a w-Al0.67Sc0.33N(0001) capacitor (Mo(110) electrodes, shorted, V = 0) (8 cation planes thick, ordered alloy with zigzag chains of the rarer cation, bcc Mo strained to fit the film, abrupt single-domain model, with 1 N removed and 1 O added for each outermost cation at its top interface, polarized away from the top interface) was studied in r2SCAN+rVV10 (remark: not checked against measurements; includes any change in the interface's reconstruction), where its change in total energy upon N replacement at the stoichiometric interface, relative to N2 and O2 at 0 K, uncorrected equals -2.32 eV per N replaced.